Formula  Case  Functional  Remark  Log10 of the rate constant of the reaction from the adsorbed state in s⁻¹ (250 °C)
amorphous HfO₂ surface with an OH density of 6.7 nm⁻²  reaction [C6H6N]* + GaMe3 → Me* + [C6H6N]GaMe2 (GaMe3 = trimethylgallium) at a full inhibitor layer of aniline (bound by aniline + OH* → C6H6N* + H2O; 4.2 per nm²), 1.19 nm² cell, gas at 10 Pa  transition-state theory on HSE06-D3(BJ)//r2SCAN+rVV10  not checked against measurements; from a constrained structure, not a true saddle; one patch of a glass that a learned potential made; with estimated vibrations  -8.8